DFT results

Within r²SCAN+rVV10, amorphous Ti17.4Nb13.7O68.9 (remark: a learned potential made the glass) is found to have a harmonic specific heat at 100 K of 0.218 J/g·K, a harmonic specific heat at 150 K of 0.342 J/g·K, a harmonic specific heat at 200 K of 0.440 J/g·K, a harmonic specific heat at 250 K of 0.514 J/g·K, a harmonic specific heat at room temperature of 0.569 J/g·K and a harmonic specific heat at 400 K of 0.641 J/g·K.
amorphous Zr74Hf20Si6 oxide was studied in r²SCAN+rVV10 (remark: a learned potential made the glass), where its harmonic specific heat at 500 K equals 0.485 J/g·K and its harmonic specific heat at 600 K equals 0.502 J/g·K.
Within DFT-r2SCAN, amorphous tantalum-titanium-niobium-boron (39 at.% Ta, 29 at.% Ti, 8 at.% Nb and 24 at.% B) (remark: a learned potential made the glass) is found to have a harmonic specific heat at 500 K of 0.249 J/g·K and a harmonic specific heat at 600 K of 0.253 J/g·K.
Within r²SCAN+rVV10, amorphous Hf20.6Ba9.9Si7.4La3.3O34N24.7 (remark: a learned potential made the glass) is found to have a harmonic specific heat at 100 K of 0.137 J/g·K, a harmonic specific heat at 150 K of 0.189 J/g·K, a harmonic specific heat at 200 K of 0.230 J/g·K, a harmonic specific heat at 250 K of 0.261 J/g·K, a harmonic specific heat at room temperature of 0.285 J/g·K and a harmonic specific heat at 400 K of 0.316 J/g·K.
amorphous Zr23.1Mg15.4O61.5 was studied in r²SCAN+rVV10 (remark: a learned potential made the glass), where its harmonic specific heat at 500 K equals 0.644 J/g·K and its harmonic specific heat at 600 K equals 0.665 J/g·K.
amorphous Bi14Ta4.2Te16.8O65 was studied in r²SCAN+rVV10 (remark: a learned potential made the glass), where its harmonic specific heat at 100 K equals 0.153 J/g·K, its harmonic specific heat at 150 K equals 0.205 J/g·K, its harmonic specific heat at 200 K equals 0.243 J/g·K, its harmonic specific heat at 250 K equals 0.271 J/g·K, its harmonic specific heat at room temperature equals 0.291 J/g·K and its harmonic specific heat at 400 K equals 0.317 J/g·K.
Within r²SCAN+rVV10, amorphous Ge24.2La1.7Te7.7O66.4 (remark: a learned potential made the glass) is found to have a harmonic specific heat at 100 K of 0.203 J/g·K, a harmonic specific heat at 150 K of 0.289 J/g·K, a harmonic specific heat at 200 K of 0.356 J/g·K, a harmonic specific heat at 250 K of 0.408 J/g·K, a harmonic specific heat at room temperature of 0.448 J/g·K and a harmonic specific heat at 400 K of 0.504 J/g·K.
Within DFT-r2SCAN, amorphous molybdenum-tungsten-titanium-boron (34 at.% Mo, 16 at.% W, 10 at.% Ti and 40 at.% B) (remark: a learned potential made the glass) is found to have a harmonic specific heat at 100 K of 0.134 J/g·K, a harmonic specific heat at 150 K of 0.190 J/g·K, a harmonic specific heat at 200 K of 0.229 J/g·K, a harmonic specific heat at 250 K of 0.257 J/g·K, a harmonic specific heat at room temperature of 0.278 J/g·K and a harmonic specific heat at 400 K of 0.304 J/g·K.
amorphous Al₀.₄Hf₀.₃₈La₀.₂₂O₁.₆₉ was studied in r²SCAN+rVV10 (remark: a learned potential made the glass), where its harmonic specific heat at 500 K equals 0.434 J/g·K and its harmonic specific heat at 600 K equals 0.450 J/g·K.
Within r²SCAN+rVV10, amorphous Ge30Sb10Se60 (remark: a learned potential made the glass) is found to have a harmonic specific heat at 500 K of 0.301 J/g·K and a harmonic specific heat at 600 K of 0.303 J/g·K.
Within r²SCAN+rVV10, amorphous Si23.2Zn8.7Ti4.3O63.8 (remark: a learned potential made the glass) is found to have a harmonic specific heat at 100 K of 0.262 J/g·K, a harmonic specific heat at 150 K of 0.392 J/g·K, a harmonic specific heat at 200 K of 0.498 J/g·K, a harmonic specific heat at 250 K of 0.584 J/g·K, a harmonic specific heat at room temperature of 0.655 J/g·K and a harmonic specific heat at 400 K of 0.760 J/g·K.
amorphous germanium-arsenic-tellurium (36 at.% Ge, 30 at.% As and 34 at.% Te) was studied in r²SCAN+rVV10 (remark: a learned potential made the glass), where its harmonic specific heat at 100 K equals 0.197 J/g·K, its harmonic specific heat at 150 K equals 0.231 J/g·K, its harmonic specific heat at 200 K equals 0.247 J/g·K, its harmonic specific heat at 250 K equals 0.255 J/g·K, its harmonic specific heat at room temperature equals 0.260 J/g·K and its harmonic specific heat at 400 K equals 0.265 J/g·K.
amorphous Al65Ca19B16 oxynitride with 5% N was studied in r²SCAN+rVV10 (remark: a learned potential made the glass), where its harmonic specific heat at 100 K equals 0.262 J/g·K, its harmonic specific heat at 150 K equals 0.428 J/g·K, its harmonic specific heat at 200 K equals 0.571 J/g·K, its harmonic specific heat at 250 K equals 0.687 J/g·K, its harmonic specific heat at room temperature equals 0.781 J/g·K and its harmonic specific heat at 400 K equals 0.914 J/g·K.
amorphous silicon-oxygen-hydrogen (78 at.% Si, 10 at.% O and 12 at.% H, 2.380 g/cm3) was studied in r²SCAN+rVV10 (remark: a learned potential made the glass), where its harmonic specific heat at 500 K equals 0.904 J/g·K and its harmonic specific heat at 600 K equals 0.939 J/g·K.
Within r²SCAN+rVV10, amorphous Ta52Nb41Ge7 oxide (remark: a learned potential made the glass) is found to have a harmonic specific heat at 100 K of 0.154 J/g·K, a harmonic specific heat at 150 K of 0.228 J/g·K, a harmonic specific heat at 200 K of 0.285 J/g·K, a harmonic specific heat at 250 K of 0.328 J/g·K, a harmonic specific heat at room temperature of 0.360 J/g·K and a harmonic specific heat at 400 K of 0.404 J/g·K.
amorphous arsenic-tellurium-sulfur (5 at.% As, 50 at.% Te and 45 at.% S) was studied in r²SCAN+rVV10 (remark: a learned potential made the glass), where its harmonic specific heat at 100 K equals 0.212 J/g·K, its harmonic specific heat at 150 K equals 0.248 J/g·K, its harmonic specific heat at 200 K equals 0.267 J/g·K, its harmonic specific heat at 250 K equals 0.279 J/g·K, its harmonic specific heat at room temperature equals 0.286 J/g·K and its harmonic specific heat at 400 K equals 0.293 J/g·K.